r²SCAN gives β-SnB<sub>4</sub>O<sub>7</sub> a volume of 8.5 Å³/atom.